Calculated properties

crystal & symmetry & theory & shear modulus [GPa] & Young's modulus [GPa] \\
\hline
ScCo2Al & Fm-3m & r²SCAN & 113 & 276 \\